DFT results

1. Pt4Pd5Ge4 [I4/m, no. 87], (101) surface, thickness t = 11.1 Å: r2SCAN+SOC (remark: doubtful: it includes the strain energy of another functional's geometry) surface energy 1.27 J/m2
2. VMoTaO6 [P-421m, no. 113], (100) surface, thickness t = 7.1 Å: HSE06 calculated band gap 1.27 eV
3. Ba6Pt2Au [P-31m], La substituting for Ba, 1 in 18: r2SCAN density of states within about 0.4 eV of the Fermi level 0.699 states/eV per atom
4. ordered InP0.625As0.375 [Cm, no. 8]: N12-SX calculated widest gap near the Fermi level 1.135 eV, calculated gap between filled and empty levels 1.135 eV